Computed values

Q: What does transition-state theory on optB88-vdW//r²SCAN+rVV10 give for the reaction OH* + AcOH → OAc* + H2O (AcOH = acetic acid) on methyl-functionalized amorphous SiO2 (model of SiOCH) with 2.8 Si-CH3/nm² and 1.4 OH/nm² (1.45 nm² surface unit cell, gas-phase pressure of 10 Pa) (remark: not checked against measurements; a lower, reacted state exists; one patch of a glass that a learned potential made; the slab may have a lower form)?
A: The activation energy from the local Arrhenius slope for gaseous product desorption at 250 °C is 0.28 eV and the log10 k_des (k_des in s⁻¹) for the gaseous product at 250 °C is 12.4.